Simulation summary

According to r2SCAN meta-GGA, a C(O)-C(O) pair in alpha-quartz SiO2 (charge -1, C1 symmetry, atom: the other of the defect's two C, with 1 C and 2 Si as neighbours) has an on-site IFC along the stiffest principal axis (rest of the lattice fixed) of 40.6 eV/Å², a middle eigenvalue of the on-site force-constant matrix with all other atoms held fixed of 32.6 eV/Å² and a smallest eigenvalue of the on-site force-constant matrix with all other atoms held fixed of 7.51 eV/Å².

According to HSE06 hybrid DFT, a N(i) center in InGaZnO4 in P2/m, no. 10 (Ga and Zn ordered in rows, charge +1, spin 1, about Cs symmetry, nucleus: In with 6 O at 2.10 to 2.31 Å, 2.95 Å from the atom with the most spin) (remark: this charge is never the stable one; the isotropic part lacks core polarization) has a Fermi contact hyperfine parameter a of ¹¹⁵In of 20.9 MHz and a b(¹¹⁵In) (A∥ = a + 2b) of 3.60 MHz.